DFT results

Task: estimate the r2SCAN+rVV10 result for NH₂ on an otherwise clean W(110) surface (associative (non-dissociative) adsorption at 0.88 nm⁻²) (remark: at best metastable, as a reacted form is lower in r2SCAN+rVV10).
Answer: shortest bond from adsorbate N to surface W 2.17 Å and maximum adsorption-induced N–H bond length change -0.011 Å